At the r2SCAN level, NaBa4Re3O12 (Im-3m) shows a Vzz(Na) of 0.00 ×10²¹ V/m², a Vzz(Ba) of 1.67 ×10²¹ V/m², a quadrupole asymmetry parameter for barium of 0.00, a magnitude of e²qQ/h at the Ba site of 9.53 MHz, a maximum barium nuclear quadrupole resonance (NQR) frequency of 4.77 MHz and a Vzz(Re) of -28.4 ×10²¹ V/m².
At the r2SCAN level, cubic Ba₂O₆ReTm (Fm3̄m) shows a Vzz(Ba) of 0.00 ×10²¹ V/m², a Vzz(Tm) of 0.00 ×10²¹ V/m², a Vzz(Re) of 0.00 ×10²¹ V/m², a Vzz(O) of 2.54 ×10²¹ V/m², a quadrupole asymmetry parameter for oxygen of 0.00 and a magnitude of e²qQ/h at the O site of 1.57 MHz.
According to r2SCAN, cubic Au₆Ba₁₂Sb (Im3̄) has a Vzz(Ba) of 4.02 ×10²¹ V/m², a quadrupole asymmetry parameter for barium of 0.48, a magnitude of e²qQ/h at the Ba site of 22.9 MHz, a maximum barium nuclear quadrupole resonance (NQR) frequency of 11.9 MHz and a Vzz(Sb) of 0.00 ×10²¹ V/m².
According to r2SCAN, CuIr2Te4 (Fd-3m) has a Vzz(Cu) of 0.00 ×10²¹ V/m², a Vzz(Te) of -4.07 ×10²¹ V/m² and a quadrupole asymmetry parameter for tellurium of 0.00.
At the r2SCAN level, Y2Cu4GaSi3 (P-4m2) shows a Vzz(Y) of 4.19 ×10²¹ V/m², a quadrupole asymmetry parameter for yttrium of 0.33, a Vzz(Ga) of -7.30 ×10²¹ V/m², a quadrupole asymmetry parameter for gallium of 0.00, a magnitude of e²qQ/h at the Ga site of 30.2 MHz and a maximum gallium nuclear quadrupole resonance (NQR) frequency of 15.1 MHz.
At the r2SCAN level, tetragonal GaLaPd₂Zn (I4̄m2) shows a Vzz(Ga) of -2.82 ×10²¹ V/m², a quadrupole asymmetry parameter for gallium of 0.00, a magnitude of e²qQ/h at the Ga site of 11.7 MHz and a maximum gallium nuclear quadrupole resonance (NQR) frequency of 5.83 MHz.
At the r2SCAN level, monoclinic GaIrO₄ (P2₁/c) shows a Vzz(Ga) of 6.56 ×10²¹ V/m², a quadrupole asymmetry parameter for gallium of 0.57, a magnitude of e²qQ/h at the Ga site of 27.1 MHz and a maximum gallium nuclear quadrupole resonance (NQR) frequency of 14.3 MHz.
At the r2SCAN level, monoclinic As₄Ca₂YZr (P2/m) shows a Vzz(Y) of 0.74 ×10²¹ V/m², a quadrupole asymmetry parameter for yttrium of 0.74, a Vzz(Zr) of -1.56 ×10²¹ V/m², a quadrupole asymmetry parameter for zirconium of 0.60, a magnitude of e²qQ/h at the Zr site of 6.65 MHz and a maximum zirconium nuclear quadrupole resonance (NQR) frequency of 1.88 MHz.